{"formula": "gaseous HfCl4(thf)", "case": "name: tetrachloro(tetrahydrofuran)hafnium", "xc": "binary-encounter-Bethe (BEB) theory on Hartree-Fock orbitals with an ωB97M-V threshold", "remark": "not checked against measurements; Hartree-Fock's electronic state may differ from DFT's", "Maxwellian electron-impact ionization rate coefficient at Te = 2 eV [m³/s]": 3.6e-16, "Maxwellian electron-impact ionization rate coefficient at Te = 3 eV [m³/s]": 3.8e-15, "Maxwellian electron-impact ionization rate coefficient at Te = 5 eV [m³/s]": 2.9e-14, "Maxwellian electron-impact ionization rate coefficient at Te = 10 eV [m³/s]": 1.7e-13}